Calculations on an originally pristine β-phase Si3N4(10-10) surface that has adsorbed 6.8 HF per square nanometer (1.32 nm² cell) with r2SCAN+rVV10 (remark: a rebuilt layer, which a real surface needn't reach) yield a mean Bader charge before the modification (lifted surface N bonded to 3 H of the added atoms) of -2.28 e and a mean Bader charge after the modification (lifted surface N bonded to 3 H of the added atoms) of -1.09 e.
Calculations on amorphous HfO2 with 6.7 OH per nm², after replacing 6.7 OH per nm² by Br (1.20 nm² cell) with r2SCAN+rVV10 (remark: a rebuilt layer, which a real surface needn't reach; one patch of a glass that a learned potential made) yield a mean Bader charge before the modification (surface Hf bonded to 1 Br of the added atoms) of 2.68 e, a mean Bader charge after the modification (surface Hf bonded to 1 Br of the added atoms) of 2.63 e, a mean length of the intact back bonds to O before the modification (surface Hf bonded to 1 Br of the added atoms) of 2.104 Å and a mean length of the intact back bonds to O after the modification (surface Hf bonded to 1 Br of the added atoms) of 2.118 Å.
Calculations on Si(111) bearing one H per top Si atom, following adsorption of 2.6 HF per nm² (1.15 nm² cell) with r2SCAN+rVV10 (remark: a rebuilt layer, which a real surface needn't reach) yield a mean Bader charge before the modification (lifted surface Si bonded to 3 F of the added atoms) of -0.01 e, a mean Bader charge after the modification (lifted surface Si bonded to 3 F of the added atoms) of 2.10 e, a mean length of the intact back bonds to Si before the modification (lifted surface Si bonded to 3 F of the added atoms) of 2.346 Å and a mean length of the intact back bonds to Si after the modification (lifted surface Si bonded to 3 F of the added atoms) of 2.321 Å.
With r2SCAN+rVV10, we obtain for hydroxylated α-Al2O3(0001) at 15.3 bridging OH per 100 Å², after replacing 10.2 OH per 100 Å² by Br (1.37 nm² cell) (remark: a rebuilt layer, which a real surface needn't reach) a mean Bader charge before the modification (surface Al bonded to 1 Br of the added atoms) of 2.60 e, a mean Bader charge after the modification (surface Al bonded to 1 Br of the added atoms) of 2.56 e, a mean length of the intact back bonds to O before the modification (surface Al bonded to 1 Br of the added atoms) of 1.893 Å and a mean length of the intact back bonds to O after the modification (surface Al bonded to 1 Br of the added atoms) of 1.855 Å.
With r2SCAN+rVV10, we obtain for HBr-adsorbed AlN(10-10) (surface density 9.7 HBr nm⁻², no preadsorbed species) (0.93 nm² cell) (remark: a rebuilt layer, which a real surface needn't reach) a mean Bader charge before the modification (surface N bonded to 1 H of the added atoms) of -2.45 e, a mean Bader charge after the modification (surface N bonded to 1 H of the added atoms) of -2.08 e, a mean length of the intact back bonds to Al before the modification (surface N bonded to 1 H of the added atoms) of 1.829 Å and a mean length of the intact back bonds to Al after the modification (surface N bonded to 1 H of the added atoms) of 1.875 Å.
Calculations on HBr-adsorbed Ge(100) (θ = 6.3 HBr/nm², clean starting surface: p(2×2), buckled dimers) (1.28 nm² cell) with r2SCAN+rVV10 (remark: a rebuilt layer, which a real surface needn't reach) yield a mean Bader charge before the modification (surface Ge bonded to 1 H of the added atoms) of -0.06 e, a mean Bader charge after the modification (surface Ge bonded to 1 H of the added atoms) of 0.32 e, a mean length of the intact back bonds to Ge before the modification (surface Ge bonded to 1 H of the added atoms) of 2.501 Å and a mean length of the intact back bonds to Ge after the modification (surface Ge bonded to 1 H of the added atoms) of 2.439 Å.
Calculations on initially bare Pt(110), after adsorbing 1.1 Cl per nm² (0.87 nm² cell) with r2SCAN+rVV10 (remark: its electronic state is in doubt; r2SCAN+rVV10's magnetism here may be an artefact) yield a mean Bader charge before the modification (surface Pt bonded to 1 Cl of the added atoms) of -0.03 e, a mean Bader charge after the modification (surface Pt bonded to 1 Cl of the added atoms) of 0.12 e, a mean length of the intact back bonds to Pt before the modification (surface Pt bonded to 1 Cl of the added atoms) of 2.705 Å and a mean length of the intact back bonds to Pt after the modification (surface Pt bonded to 1 Cl of the added atoms) of 2.729 Å.